Computed values

Crystal	Symmetry	System	Method	Remark	Result
Ga7BN8	Cm	-	DFT-r2SCAN	-	cell volume per atom 10.6 Å3/atom
Mo₀.₅Cr₀.₅P₄	C2/c, No. 15	random alloy	DFT-r2SCAN	-	alloy mixing energy E_mix 17.0 meV atom⁻¹; interaction parameter Ω 0.339 eV per shared site; total spin moment per atom 0.00 μ_B/atom; density 4.15 g cm⁻³; volume in excess of the Vegard's law prediction -0.5 %
ferroelectric orthorhombic zirconium(IV) oxide	-	Na interstitial	r2SCAN with HSE06 band edges	further charges may be stable	number of unpaired electrons in the +1 charge state 0.00; number of unpaired electrons in the 0 charge state 1
Fe5CoAl6	P2/m	(010) surface, ending in 3 Al over Fe2Co and, on the other side, ending in 3 Fe over 3 Al	DFT-r2SCAN	-	mean E_surf 2.24 J m⁻²; average tensile surface stress (τ_11 + τ_22)/2 1.3 N/m
CdSb₂(211) surface	I4₁22, No. 98	top layer Sb, then Cd and, on the other side, top layer Cd, then Sb	r2SCAN+rVV10	-	mean E_surf 0.51 J m⁻²; average tensile surface stress (τ_11 + τ_22)/2 0.5 N/m
m-hafnium(IV) oxide	-	Sn–Ta defect pair (Sn_Hf–Ta_Hf)	PBE0	some electrons of Sn_Hf–Ta_Hf(-2) may be the host's own	complex binding energy (energy released on pairing) for Sn_Hf⁻² + Ta_Hf⁰ -> (Sn_Hf–Ta_Hf)⁻² 0.17 eV
Ba3Al2As4	Pnma	(001) surface, ending in As over 2 Al	r2SCAN+rVV10	-	outward relaxation of surface As atoms relative to the slab center -0.01 Å
ScTi2N	Cmmm	(110) surface, ending in half a plane of Sc over Ti	DFT-r2SCAN	-	outward relaxation of surface Sc atoms relative to the slab center -0.19 Å
hexagonal tungsten bronze-type aluminium trifluoride	-	Cu interstitial, at the allowed chemical potentials that minimize its formation energy	r2SCAN with HSE06 band edges	-	formation energy (E_F = E_g/2) 2.09 eV
BiNbO4	Cmc21	-	DFT-r2SCAN	-	E_f -2.28 eV/atom
stannite CuZn2GaSe4	I-42m	(101) surface, ending in half a plane of Cu over Se	DFT-r2SCAN	-	E_surf 0.52 J m⁻²
Na2Ca3Si6O16	P-1	interstitial H	DFT-HSE06	-	charge-state transition level (−1/+1) referenced to the VBM 3.91 eV; charge-state transition level (−1/+1) under the CBM 2.18 eV
wurtz-stannite AgCd₂GaS₄(010) surface	-	top layer S, then Ag, from the bulk band edges	DFT-HSE06	-	E_vac − E_CBM 4.60 eV
AsO₄Sb(001) surface	P2₁/m, No. 11	top layer Sb, then 2 O, from the bulk band edges	DFT-HSE06	-	ionization energy 6.97 eV
C₆H₇BrO₃	P2₁2₁2₁, No. 19	vacancy on the Br sublattice	r2SCAN+rVV10 with HSE06 band edges	-	charge-state transition level (0/+1) referenced to the VBM 0.80 eV; charge-state transition level (0/+1) under the CBM 4.57 eV; charge-state transition level (−1/0) referenced to the VBM 3.95 eV; charge-state transition level (−1/0) under the CBM 1.41 eV
NdP₂S₇Tl(010) surface	P2₁/c, No. 14	top layer S, then TlS, from the bulk band edges	DFT-HSE06	4f levels left out	ionization energy 6.39 eV